* Cu2ZnY2Se5 [Cm]: MACE-MPA-0 (machine-learned potential) cell volume per atom 25 A^3/atom
* Cu3AgIn [Cm]: r2SCAN meta-GGA (remark: without LO-TO splitting) highest Γ-point phonon frequency 196 cm-1
* K3NaW2O8 [P-3m1]: HSE06 hybrid DFT computed band gap E_g 6.5 eV
* NaRbTe [P-62m]: N12 cell volume per atom 40 A^3/atom